{"compound": "Sr₅Ti₄O₁₃ in the Ruddlesden-Popper structure with 2 substitutional Zr on the Ti sublattice per 2-formula-unit cell", "system": "lowest arrangement found, stress-free, space group Cc, the ideal Ruddlesden-Popper cell's axes a ≤ b", "method": "r²SCAN+rVV10", "remark": "not checked against measurements; includes local shifts around the defects", "mean polar displacement of Ti along a [Å]": 0.024, "mean polar displacement of Ti along b [Å]": 0.024, "mean polar displacement of Ti along c [Å]": 0.009}
{"compound": "anatase (TiO₂)_16 containing 1 substitutional S at O positions", "system": "stress-free, space group P1, the ideal anatase cell's axes a ≤ b", "method": "r²SCAN+rVV10", "remark": "not checked against measurements; functionals give different space groups; includes local shifts around the defects", "mean polar displacement of Ti along a [Å]": 0.042, "mean polar displacement of Ti along b [Å]": 0.006, "mean polar displacement of Ti along c [Å]": 0.000}